Calculated properties

1. an isolated pair of neutral Mo and Xe atoms, lowest electronic state found, relative to the separate atoms: scalar-relativistic MP2 (remark: not checked against measurements) interaction energy at a separation of 0.8 Å 651.8 eV, interaction energy at a separation of 0.9 Å 418.5 eV, interaction energy at a separation of 1 Å 277.9 eV, interaction energy at a separation of 1.1 Å 186.9 eV, interaction energy at a separation of 1.2 Å 126.4 eV, interaction energy at a separation of 1.3 Å 86.83 eV
2. isolated He⁰–Ar⁰ atom pair, lowest-lying state found, measured from the free-atom dissociation limit: scalar-relativistic LDA (remark: the same calculation in r2SCAN missed its lab check on noble gases' repulsion below 80 eV) interaction energy at a separation of 2 Å 0.452 eV, interaction energy at a separation of 2.2 Å 0.168 eV, interaction energy at a separation of 2.4 Å 0.047 eV, interaction energy at a separation of 2.6 Å 0.001 eV, interaction energy at a separation of 2.8 Å -0.013 eV
3. isolated F⁰–Bi⁰ atom pair, lowest-lying state found, measured from the free-atom dissociation limit: scalar-relativistic r²SCAN (remark: not checked against measurements) interaction energy at a separation of 0.25 Å 7255.0 eV, interaction energy at a separation of 0.3 Å 4681.0 eV, interaction energy at a separation of 0.35 Å 3167.0 eV, interaction energy at a separation of 0.4 Å 2227.1 eV, interaction energy at a separation of 0.45 Å 1606.8 eV, interaction energy at a separation of 0.5 Å 1178.1 eV
4. isolated Ge⁰–Ag⁰ atom pair, lowest-lying state found, measured from the free-atom dissociation limit: scalar-relativistic Hartree-Fock (remark: not checked against measurements) interaction energy at a separation of 2.2 Å 0.073 eV
5. an isolated pair of neutral Sc and Sr atoms, lowest electronic state found, relative to the separate atoms: scalar-relativistic LDA (remark: not checked against measurements) interaction energy at a separation of 1.2 Å 59.12 eV, interaction energy at a separation of 1.3 Å 39.91 eV, interaction energy at a separation of 1.4 Å 26.95 eV, interaction energy at a separation of 1.5 Å 18.14 eV, interaction energy at a separation of 1.6 Å 12.13 eV, interaction energy at a separation of 1.8 Å 5.320 eV
6. isolated He⁰–Rh⁰ atom pair, lowest-lying state found, measured from the free-atom dissociation limit: scalar-relativistic LDA (remark: not checked against measurements) interaction energy at a separation of 0.3 Å 797.1 eV, interaction energy at a separation of 0.35 Å 555.5 eV, interaction energy at a separation of 0.4 Å 391.9 eV, interaction energy at a separation of 0.45 Å 280.3 eV, interaction energy at a separation of 0.5 Å 203.3 eV, interaction energy at a separation of 0.6 Å 111.6 eV
7. an isolated pair of neutral Ti and Ir atoms, lowest electronic state found, relative to the separate atoms: scalar-relativistic PBE0 (remark: not checked against measurements) interaction energy at a separation of 0.3 Å 9486.9 eV, interaction energy at a separation of 0.35 Å 6343.2 eV, interaction energy at a separation of 0.4 Å 4338.0 eV, interaction energy at a separation of 0.45 Å 3040.0 eV, interaction energy at a separation of 0.5 Å 2188.2 eV, interaction energy at a separation of 0.6 Å 1204.2 eV
8. an isolated pair of neutral He and Cs atoms, lowest electronic state found, relative to the separate atoms: scalar-relativistic ωB97M-V (remark: not checked against measurements) interaction energy at a separation of 0.8 Å 71.01 eV, interaction energy at a separation of 0.9 Å 47.79 eV, interaction energy at a separation of 1 Å 33.32 eV, interaction energy at a separation of 1.1 Å 23.92 eV, interaction energy at a separation of 1.2 Å 17.50 eV, interaction energy at a separation of 1.3 Å 12.91 eV
9. isolated Te⁰–Pt⁰ atom pair, lowest-lying state found, measured from the free-atom dissociation limit: scalar-relativistic PBE0 (remark: not checked against measurements) interaction energy at a separation of 0.4 Å 8694.9 eV, interaction energy at a separation of 0.45 Å 6054.8 eV, interaction energy at a separation of 0.5 Å 4367.6 eV, interaction energy at a separation of 0.6 Å 2439.9 eV, interaction energy at a separation of 0.7 Å 1407.8 eV, interaction energy at a separation of 0.8 Å 835.2 eV
10. an isolated pair of neutral Se and Lu atoms, lowest electronic state found, relative to the separate atoms: scalar-relativistic CCSD(T) (remark: not checked against measurements; less sure, as one determinant describes the pair poorly) interaction energy at a separation of 1.3 Å 51.62 eV
11. isolated Si⁰–Tl⁰ atom pair, lowest-lying state found, measured from the free-atom dissociation limit: scalar-relativistic LDA (remark: not checked against measurements; lacks spin-orbit coupling, which matters here) interaction energy at a separation of 1 Å 133.3 eV, interaction energy at a separation of 1.1 Å 84.54 eV, interaction energy at a separation of 1.2 Å 54.34 eV, interaction energy at a separation of 1.3 Å 35.11 eV, interaction energy at a separation of 1.4 Å 22.54 eV, interaction energy at a separation of 1.5 Å 14.16 eV
12. isolated Ne⁰–Cd⁰ atom pair, lowest-lying state found, measured from the free-atom dissociation limit: scalar-relativistic PBE0 (remark: not checked against measurements) interaction energy at a separation of 1.8 Å 3.052 eV, interaction energy at a separation of 2 Å 1.530 eV, interaction energy at a separation of 2.2 Å 0.803 eV, interaction energy at a separation of 2.4 Å 0.431 eV, interaction energy at a separation of 2.6 Å 0.231 eV, interaction energy at a separation of 2.8 Å 0.121 eV
13. isolated Fe⁰–W⁰ atom pair, lowest-lying state found, measured from the free-atom dissociation limit: scalar-relativistic CCSD(T) (remark: not checked against measurements) interaction energy at a separation of 0.4 Å 4707.7 eV, interaction energy at a separation of 0.45 Å 3270.9 eV, interaction energy at a separation of 0.5 Å 2337.5 eV, interaction energy at a separation of 0.6 Å 1256.8 eV, interaction energy at a separation of 0.7 Å 683.4 eV, interaction energy at a separation of 0.8 Å 376.7 eV
14. isolated S⁰–Ti⁰ atom pair, lowest-lying state found, measured from the free-atom dissociation limit: scalar-relativistic Hartree-Fock (remark: not checked against measurements) interaction energy at a separation of 1.6 Å 4.497 eV, interaction energy at a separation of 1.8 Å 0.017 eV
15. isolated He⁰–Cu⁰ atom pair, lowest-lying state found, measured from the free-atom dissociation limit: scalar-relativistic LDA (remark: not checked against measurements) interaction energy at a separation of 2 Å 0.098 eV, interaction energy at a separation of 2.2 Å 0.053 eV, interaction energy at a separation of 2.4 Å 0.023 eV, interaction energy at a separation of 2.6 Å 0.004 eV, interaction energy at a separation of 2.8 Å -0.006 eV
16. an isolated pair of neutral Be and Ca atoms, lowest electronic state found, relative to the separate atoms: scalar-relativistic LDA (remark: not checked against measurements) interaction energy at a separation of 0.7 Å 98.50 eV, interaction energy at a separation of 0.8 Å 63.68 eV, interaction energy at a separation of 0.9 Å 40.83 eV, interaction energy at a separation of 1 Å 26.36 eV, interaction energy at a separation of 1.1 Å 17.42 eV, interaction energy at a separation of 1.2 Å 11.94 eV
17. isolated Pd⁰–Ba⁰ atom pair, lowest-lying state found, measured from the free-atom dissociation limit: scalar-relativistic MP2 (remark: not checked against measurements; less sure, as one determinant describes the pair poorly) interaction energy at a separation of 0.8 Å 700.7 eV
18. isolated Tc⁰–Rh⁰ atom pair, lowest-lying state found, measured from the free-atom dissociation limit: scalar-relativistic MP2 (remark: not checked against measurements) interaction energy at a separation of 0.45 Å 3811.2 eV, interaction energy at a separation of 0.5 Å 2783.4 eV, interaction energy at a separation of 0.6 Å 1586.3 eV, interaction energy at a separation of 0.7 Å 932.6 eV, interaction energy at a separation of 0.8 Å 539.5 eV, interaction energy at a separation of 0.9 Å 313.6 eV
19. isolated Se⁰–Au⁰ atom pair, lowest-lying state found, measured from the free-atom dissociation limit: scalar-relativistic CCSD(T) (remark: not checked against measurements) interaction energy at a separation of 1.1 Å 136.8 eV, interaction energy at a separation of 1.2 Å 85.04 eV, interaction energy at a separation of 1.3 Å 52.84 eV, interaction energy at a separation of 1.4 Å 32.49 eV, interaction energy at a separation of 1.5 Å 19.46 eV, interaction energy at a separation of 1.6 Å 11.07 eV
20. isolated He⁰–Pd⁰ atom pair, lowest-lying state found, measured from the free-atom dissociation limit: scalar-relativistic ωB97M-V (remark: not checked against measurements) interaction energy at a separation of 1.3 Å 3.090 eV, interaction energy at a separation of 1.4 Å 1.796 eV, interaction energy at a separation of 1.5 Å 1.033 eV, interaction energy at a separation of 1.6 Å 0.591 eV, interaction energy at a separation of 1.8 Å 0.194 eV, interaction energy at a separation of 2 Å 0.067 eV
21. isolated Zn⁰–Cs⁰ atom pair, lowest-lying state found, measured from the free-atom dissociation limit: scalar-relativistic MP2 (remark: not checked against measurements) interaction energy at a separation of 2.8 Å 0.877 eV, interaction energy at a separation of 3 Å 0.506 eV, interaction energy at a separation of 3.25 Å 0.234 eV, interaction energy at a separation of 3.5 Å 0.090 eV, interaction energy at a separation of 3.75 Å 0.019 eV
22. isolated W⁰–Pb⁰ atom pair, lowest-lying state found, measured from the free-atom dissociation limit: scalar-relativistic MP2 (remark: not checked against measurements; lacks spin-orbit coupling, which matters here; less sure, as one determinant describes the pair poorly) interaction energy at a separation of 2 Å 3.073 eV
23. isolated Sn⁰–Bi⁰ atom pair, lowest-lying state found, measured from the free-atom dissociation limit: scalar-relativistic r²SCAN (remark: not checked against measurements) interaction energy at a separation of 0.4 Å 8970.2 eV, interaction energy at a separation of 0.45 Å 6306.2 eV, interaction energy at a separation of 0.5 Å 4591.8 eV, interaction energy at a separation of 0.6 Å 2595.7 eV, interaction energy at a separation of 0.7 Å 1513.2 eV, interaction energy at a separation of 0.8 Å 917.2 eV
24. isolated F⁰–V⁰ atom pair, lowest-lying state found, measured from the free-atom dissociation limit: scalar-relativistic ωB97M-V (remark: not checked against measurements) interaction energy at a separation of 0.125 Å 10250.6 eV, interaction energy at a separation of 0.15 Å 7469.1 eV, interaction energy at a separation of 0.2 Å 4287.8 eV, interaction energy at a separation of 0.25 Å 2661.5 eV, interaction energy at a separation of 0.3 Å 1767.7 eV, interaction energy at a separation of 0.35 Å 1241.0 eV
25. isolated Si⁰–In⁰ atom pair, lowest-lying state found, measured from the free-atom dissociation limit: scalar-relativistic PBE0 (remark: not checked against measurements) interaction energy at a separation of 2 Å 0.024 eV, interaction energy at a separation of 2.2 Å -1.551 eV
26. isolated Be⁰–V⁰ atom pair, lowest-lying state found, measured from the free-atom dissociation limit: scalar-relativistic CCSD(T) (remark: not checked against measurements) interaction energy at a separation of 1.4 Å 4.724 eV, interaction energy at a separation of 1.5 Å 3.345 eV, interaction energy at a separation of 1.6 Å 2.260 eV, interaction energy at a separation of 1.8 Å 0.754 eV, interaction energy at a separation of 2 Å -0.106 eV
27. isolated B⁰–Kr⁰ atom pair, lowest-lying state found, measured from the free-atom dissociation limit: scalar-relativistic CCSD(T) (remark: not checked against measurements) interaction energy at a separation of 1.5 Å 6.010 eV, interaction energy at a separation of 1.6 Å 4.260 eV, interaction energy at a separation of 1.8 Å 2.293 eV, interaction energy at a separation of 2 Å 1.306 eV, interaction energy at a separation of 2.2 Å 0.747 eV, interaction energy at a separation of 2.4 Å 0.414 eV
28. isolated S⁰–Y⁰ atom pair, lowest-lying state found, measured from the free-atom dissociation limit: scalar-relativistic ωB97M-V (remark: not checked against measurements) interaction energy at a separation of 1.1 Å 78.22 eV, interaction energy at a separation of 1.2 Å 50.98 eV, interaction energy at a separation of 1.3 Å 33.28 eV, interaction energy at a separation of 1.4 Å 21.03 eV, interaction energy at a separation of 1.5 Å 12.53 eV, interaction energy at a separation of 1.6 Å 6.439 eV
29. isolated Br⁰–Sr⁰ atom pair, lowest-lying state found, measured from the free-atom dissociation limit: scalar-relativistic MP2 (remark: not checked against measurements) interaction energy at a separation of 0.35 Å 5739.2 eV, interaction energy at a separation of 0.4 Å 3972.5 eV, interaction energy at a separation of 0.45 Å 2858.4 eV, interaction energy at a separation of 0.5 Å 2134.7 eV, interaction energy at a separation of 0.6 Å 1153.2 eV, interaction energy at a separation of 0.7 Å 663.4 eV
30. isolated Se⁰–Zr⁰ atom pair, lowest-lying state found, measured from the free-atom dissociation limit: scalar-relativistic r²SCAN (remark: not checked against measurements; r2SCAN's free Zr atom has a configuration that isn't the lowest in CCSD(T)) interaction energy at a separation of 1 Å 169.0 eV, interaction energy at a separation of 1.1 Å 111.2 eV, interaction energy at a separation of 1.2 Å 73.23 eV, interaction energy at a separation of 1.3 Å 47.54 eV, interaction energy at a separation of 1.4 Å 30.75 eV, interaction energy at a separation of 1.5 Å 18.87 eV
31. an isolated pair of neutral As and Ba atoms, lowest electronic state found, relative to the separate atoms: scalar-relativistic ωB97M-V (remark: not checked against measurements) interaction energy at a separation of 0.3 Å 10709.5 eV, interaction energy at a separation of 0.35 Å 7279.5 eV, interaction energy at a separation of 0.4 Å 5035.6 eV, interaction energy at a separation of 0.45 Å 3546.7 eV, interaction energy at a separation of 0.5 Å 2586.7 eV, interaction energy at a separation of 0.6 Å 1476.8 eV
32. isolated N⁰–Cs⁰ atom pair, lowest-lying state found, measured from the free-atom dissociation limit: scalar-relativistic CCSD(T) (remark: not checked against measurements) interaction energy at a separation of 1.8 Å 1.046 eV, interaction energy at a separation of 2 Å 0.250 eV, interaction energy at a separation of 2.2 Å -0.606 eV